Calculated properties

formula & symmetry & functional & magnetization M [μB/atom] \\
\hline
orthorhombic CaCr2O6Pb & Imm2 & r²SCAN & 0.0 \\